Simulation summary

trigonal C1 Te1 Zn3 [P3m1] / MACE-MPA-0 (machine-learned potential) / energy of formation 0.47 eV/atom